orthorhombic (Pca2_1) Hf0.5Zr0.5O2(111) ferroelectric capacitor with Ru(0001) electrodes at zero bias, 6 cation planes thick, ordered alloy, hcp Ru strained to fit the film, abrupt single-domain model, polarization counted from cubic fluorite, with Ta in place of the metal of the electrode's first plane at its top interface, polarized toward the top interface, at the interface that the polarization points away from | r2SCAN+rVV10 (remark: not checked against measurements; the film became distorted at an interface) | areal density of contacts from the film's Hf to the electrode's Ru: 15.5 per nm² | shortest length of contacts from the film's Hf to the electrode's Ru: 2.98 Å | mean length of contacts from the film's Hf to the electrode's Ru: 3.41 Å
β-Ga2O3, Fe replacing Ga neighboring In replacing Ga (Fe_Ga–In_Ga), charge +1, spin 2, on the Ga site with 6 O at a mean 2.00 Å and the Ga site with 6 O at a mean 2.00 Å, about C1 symmetry, nucleus: Fe with 6 O at 1.82 to 2.10 Å, part of the defect and with the most spin | PBEsol on HSE06 geometries (remark: transition-metal guests' couplings missed their lab check; the ground state is unsure; the orbital term is left out, and may be large) | isotropic ⁵⁷Fe hyperfine coupling a: -14.4 MHz | axial ⁵⁷Fe hyperfine coupling b (A∥ = a + 2b): 3.61 MHz
amorphous indium gallium zinc oxide with an atomic ratio of In:Ga:Zn = 1:1:2, O atom (neighbours Ga at 1.82 Å (which has 4 O), Zn at 1.93 Å (5 O), In at 2.21 Å (6 O)), sample 6, generated by quenching, no defect introduced, smeared by 1 eV, energy axis anchored to the peak position measured for ZnO | LAK with a full core hole on r2SCAN geometries (remark: not checked against measurements; a learned potential made the glass) | peak cross-section of the O K-edge absorption (1st of 2 peaks): 0.99 Mb | peak cross-section of the O K-edge absorption (2nd of 2 peaks): 0.88 Mb
(0001) face of β-Si3N4 bearing 6.0 NH2 and 6.0 NH per 100 Å², reaction N-H* + SiH3(NEt2) → N-SiH3* + HNEt2 (first ligand exchange), 1.50 nm² surface cell | transition-state theory on HSE06-D3(BJ)//r2SCAN+rVV10 with a CCSD(T) cluster correction (remark: r2SCAN+rVV10 missed its lab check on barriers) | log10 of the rate constant of crossing the barrier in s⁻¹ (from the adsorbed state, 100 °C): -5.3 | log10 of the rate constant of crossing the barrier in s⁻¹ (from the adsorbed state, 200 °C): -1.7 | log10 of the rate constant of crossing the barrier in s⁻¹ (from the adsorbed state, 300 °C): 0.6 | log10 of the rate constant of crossing the barrier in s⁻¹ (from the adsorbed state, 400 °C): 2.3
reaction of the H2PO4⁻ anion with Ti(OH)3–OTi(OH)3 (model compound for TiO2) that cleaves the Ti–O linkage in water, 3 extra explicit H2O, [etchant] = 1 M, incoming ligand coordinates to the metal first | ωB97M-V/SMD//B3LYP-D4 (remark: this method missed its lab check; includes the metal's uptake of water; the metal may hold too few waters; forms with a further bridge, which can be much lower, were left out) | Gibbs energy of the reactant complex relative to the separated reactants (25 °C): -12.1 kJ/mol | Gibbs energy of the intermediate relative to the separated reactants (with the bond whole and a new group other than water on the metal, 25 °C): -41.4 kJ/mol | Gibbs energy of the second transition state relative to the separated reactants (Ti-O breaks, 25 °C): 7.3 kJ/mol | Gibbs energy of the product complex relative to the separated reactants (25 °C): -1.3 kJ/mol
HfSiO4 [I41/amd], interstitial Ni, with the pure elements as reservoirs | HSE06 (remark: a lower state may be missing; a hybrid suits this metal reservoir poorly; not checked against measurements) | formation energy with Fermi level at valence band top (charge -2): 16.44 eV | formation energy with Fermi level at valence band top (charge -4): 30.13 eV
amorphous SiO2 with 2.1 OSiMe3 and 2.1 OH per nm², etch step (*O)3Si(OSi(CH3)3) + HF(g) + H2O(g) → (*O)2SiF(OSi(CH3)3) + *OH + H2O(g) (HF breaking the Si-O back bond, with H2O as the proton's relay), at the Si that starts bonded to O at 1.59, O at 1.61, O at 1.65 and O at 1.65 Å, whose 1.61 Å bond breaks, 1.45 nm² cell | HSE06-D3(BJ)//r2SCAN+rVV10 with a ωB97M-V cluster correction (remark: not checked against measurements; one patch of a glass that a learned potential made; one site of one small amorphous model) | co-adsorption energy of both molecules before reaction (negative if bound): -1.04 eV | reaction energy (from the separated reactants to the separated products): -0.10 eV | reaction energy (from the separated reactants to the adsorbed products, before desorption): -0.53 eV
NbC [Fm-3m], Hf migration by the vacancy mechanism, on Nb's site, paired with a vacancy of Nb | r2SCAN | Bader charge of Hf (in the lowest state): 2.04 e | magnetic moment of Hf (in the lowest state): 0 μB | relaxation volume (in the lowest state): -0.9 Å³ | shortest Hf-C distance (in the lowest state): 2.26 Å
A-La2O3, N replacing O neighboring Zr replacing La (N_O–Zr_La), charge -2, at a 6-fold site of O, Cs symmetry, local vibrational mode: the only one, mainly a stretch of Zr-N | HSE06 at r2SCAN's lattice (remark: its lab check passed, but had no case like this) | harmonic wavenumber: 610 cm-1
CdTe, P in an interstitial position (P_i) | DD-RSH-CAM (remark: a lower state may be missing; a charge may not be stable; a further charge may be stable; this method missed its lab check) | highest stable charge: 3 e
amorphous Hf2Si2O5N2, reaction Si-N + HBr → Si-Br + H-N of one molecule with one Si-N bond, at one 1.78 Å bond picked for a low product and as typical, with the attacked Si bonded to 3 O and 1 N, and the leaving N to 3 Si at angles of 116° and 120° to the bond | r2SCAN+rVV10 (remark: a learned potential made the glass; other bonds change too) | zero-point correction to the energy of the molecule beside the bond before it reacts (relative to the free gas and the empty glass): 0.07 eV
ZrHfO4 [Pc, #7], Sb replacing Hf (Sb_Hf), overall spin moment 1 μB when the defect charge is -2, 0 μB when it is -3, metastable arrangement when it is -3 | HSE06 (remark: one charge is never the lowest (negative U); the same atoms are lower as another defect) | mass-weighted displacement ΔQ between the charge states (-2/-3): 5.88 amu^½ Å | largest displacement of an atom between the charge states (-2/-3): 0.44 Å
Mo(N(CH3)2)4 adsorbed on Si-terminated tetragonal MoSi2(112) precovered with 6.1 Cl per nm², 1.65 nm² surface supercell | rev-vdW-DF2 (remark: this method missed its lab check on clean surfaces; the surface itself rearranges; includes a transfer of charge that depends on the cell, and is probably overstated; an adsorbed state may be short-lived; the search may have missed a lower arrangement of the layer; may include a further rebuilding of the surface; the clean surface was searched harder than the layer; it binds differently on the clean surface) | change in adsorption energy from the clean surface (positive if weaker): 1.31 eV
Al7InN8 [Cm, #8], Nb replacing In (Nb_In), ordered alloy, μ(Nb) = -2.58 eV, μ(In) = 0 eV, with μ = 0 for each pure element | r2SCAN with HSE06 band edges (remark: not checked against measurements) | formation energy with Fermi level at valence band top (charge -1): 7.88 eV
fluorinated m-HfO2(-111) at a coverage of 18.3 F atoms nm⁻², intact adsorbed SiMe3(OMe), coverage = 0.76/nm2 | r2SCAN on r2SCAN+rVV10 geometries (remark: the surface is metastable, as it has a lower form; a bond of the surface opens) | shift of the vacuum level by the adsorbate (relative to the adsorbate-free surface): -1.73 eV
a-GaZnO (Ga:Zn = 2:1), O atom (bonded to 3 Ga at 1.84 to 1.93 Å) (the higher in coupling of 2 such), defect-free, melt-quenched sample 5 | r2SCAN (remark: such values missed their lab check; a learned potential made the glass) | quadrupole coupling C_Q of ¹⁷O: 5.81 MHz | field-gradient asymmetry η: 0.40
SiO2 on a 4H-SiC(1-100) substrate, interstitial H (charge -1; 5.5 Å into the 4H-SiC from the interface; nearest its centre are H at 0.0 Å, Si at 1.7 Å and Si at 1.8 Å) in a stack | PBEsol on HSE06 geometries (remark: atoms' shifts narrowly missed their lab check; one small model of the interface) | initial-state Si 2p binding-energy shift caused by the defect (mean over 4 atoms 3.6 Å from the defect's centre): -0.42 eV
Zn3MgSe4 [P-43m, #215], Gd replacing Mg (Gd_Mg), alloy with ordered site occupancies | HSE06 + a hydrogenic model with r2SCAN's band mass (remark: the host's gap may be too narrow; this method missed its lab check; 4f levels left out) | transition level above valence band (+1/0): 2.61 eV | transition level below conduction band (+1/0): 0.03 eV
P at an Ni site in a-Ni50Ta50, arithmetic mean over sites | r2SCAN (remark: not checked against measurements; a learned potential made the glass; only 2 sites gave a value) | substitution energy (against bulk P and bulk Ni): -1.14 eV
ligand-exchange pathway from VOCl3 + AlH(CH3)2 to VH(O)Cl2 + Al(CH3)2Cl in the gas phase | ωB97X-D3(BJ) | reaction entropy at 298 K and 1 bar: 15.1 J/(mol K) | zero-point contribution to the reaction enthalpy: 1.7 kJ/mol
NH2 adsorbed on Rh(111) with a precoverage of 9.9 CO nm⁻², 1.01 nm² surface supercell | optB88-vdW//rev-vdW-DF2 (remark: the same calculation in rev-vdW-DF2 missed its lab check on clean surfaces) | formation energy (against NH3(g) and H2(g)): -0.18 eV | change in adsorption energy from the clean surface (positive if weaker): 0.31 eV
rutile SnO2, Au replacing Sn (Au_Sn), total magnetic moment 1 μB for q = 0 and 2 μB for q = -1 | DD-r2SCAN (remark: the spin is unsure) | mass-weighted displacement ΔQ between the charge states (0/-1): 1.80 amu^½ Å | largest displacement of an atom between the charge states (0/-1): 0.14 Å
short-circuited Co(0001)/wurtzite Al0.86Sc0.14N(0001)/Co(0001) capacitor, t = 8 cation layers, cation-ordered alloy (minority species in zigzag chains), Co (hcp) lattice-matched to the film by straining the metal, abrupt monodomain model | LDA on r2SCAN+rVV10 geometries (remark: the same calculation in r2SCAN+rVV10 missed its lab check; an electrode reconstructed; includes any change in the interface's bonding) | change in the electron barrier on polarization switching (pointing away from the electrode minus toward it): -0.19 eV
AlOs [Pm-3m, #221], vacancy-mediated Zn diffusion, substitutional on the Os site, paired with V_Os | optB86b-vdW on r2SCAN geometries (remark: not checked against measurements; an upper bound; activation energies built on it missed their lab check) | migration barrier (in all three dimensions): 2.95 eV | top of the highest hop in which the guest moves (above the lowest guest-vacancy pair): 1.97 eV